DFT results

SG4 run on Al2SeSCl2 [Pm] (remark: doubtful: it includes the strain energy of another functional's geometry) finished: energy of mixing from AlSCl and AlSeCl in the P3m1 structure = 2.153 meV/atom